Simulation summary

With B3LYP, we obtain for Ba<sub>5</sub>P<sub>4</sub> [Pnma, #62] (+0.8% uniaxial strain along [001]) a calculated direct band gap of 2.349 eV.